DFT results

Task: estimate the DFT (PBEsol) result for Al in bcc Mo at the Σ = 3 symmetric tilt boundary, GB plane (112), rotation axis [1-10] (one solute per 0.73 nm² of boundary area) (remark: the same calculation in r2SCAN missed its lab check).
Answer: segregation energy from a substitutional site in bulk Mo (negative if bound) (most stable site) 0.01 eV

Task: estimate the r2SCAN meta-GGA result for an In atom (bonded to 4 O and 1 H; to 5 O without the defect; 1.93 Å from the defect) at an O vacancy holding one H (charge +1; as H on metal; the missing O was bonded to 1 In, 1 Ga and 1 Zn; nearest metals Ga at 1.8 Å, In at 2.1 Å, Zn at 2.5 Å, Ga at 2.8 Å and Zn at 3.4 Å) in amorphous In-Ga-Zn-O (In:Ga:Zn = 1:2:1) (remark: not checked against measurements; a learned potential made the glass; without the cell's charged background, about 0.2 eV higher per unit of positive charge; with the core hole its sign may differ).
Answer: initial-state In 1s binding-energy shift (relative to its element's mean in the defect-free film) 0.33 eV and initial-state In 1s binding-energy shift (relative to the same atom without the defect) 0.36 eV